DFT results

formula; symmetry; case; method; formation energy E_f [eV]
Ca2RhPt3Ga4; P-4m2; neutral C interstitial, 30-atom cell, from the pure elements; PBEsol; 2.7
Fe11Co2Pt2Ni; Pmm2; neutral Fe vacancy (V_Fe) (next to 8 Fe), vs. pure elements, 32 atoms/cell; r2SCAN; 1.7
La5AgSn2; I4/mmm; neutral La-on-Sn antisite defect (La_Sn), vs. pure elements, 32 atoms/cell; PET-MAD-S 1.6 (machine-learned potential); 2.2
Nb2CuSn; P4/mmm; neutral Sn vacancy, 32-atom cell, from the pure elements; SevenNet-0 (machine-learned potential); 3.4